First-principles data

| Compound | Symmetry | Theory | V/N [Å³/atom] |
|---|---|---|---|
| ZrTiPt | P4/nmm | PET-OMat-S (machine-learned potential) | 18.1 |